[the study of adsorption in HSE06+D4 (starting from r2SCAN+rVV10's structures)] monoclinic Sb2AsSe2 (20-1) surface in C2/m: CO adsorption energy (HSE06+D4) = -0.19 eV
[r2SCAN] alpha-LiNbWO6: shear modulus = 67 GPa, elastic modulus = 168 GPa
[r2SCAN+rVV10] SrPd2Sb2 in P4/nmm, (201) surface: E_vac − E_F = 3.82 eV
[r2SCAN] Ir11Zn6B5 in Pmm2: ΔE_f = -0.31 eV atom⁻¹
[HSE06] Ba3OTe2 in P4/nmm: calculated energy gap = 2.47 eV
[HSE06] triclinic Ca4ZrN4 in P-1: calculated smallest direct band-gap energy E_g,dir = 2.26 eV, calculated E_g (with SOC) = 2.15 eV
[r2SCAN] trigonal Ta2Be3 (02-23) surface in P-3m1: E_vac − E_F = 4.22 eV
[r2SCAN] olivine-type Mg2SiS4 in Pnma: crystallographic density D_x = 2.43 g/cm³, decomposition energy ΔE_d (compound minus competing phases) = -44 meV per atom, atomisation energy per atom = 4.17 eV atom⁻¹
[r2SCAN+rVV10] monoclinic SbSe2 in C2/m: crystallographic density D_x = 5.64 g/cm³, decomposition energy ΔE_d (compound minus competing phases) = -2 meV per atom, atomisation energy per atom = 2.98 eV atom⁻¹
[PBEsol] ScZr2Bi in Cmcm: ΔE_f = -0.44 eV atom⁻¹
[r2SCAN] triclinic disilver dimolybdate: K_0 = 62 GPa
[r2SCAN+D4] rhombohedral Sb2Te2S in R-3m: cell volume per atom = 30.2 Å³/atom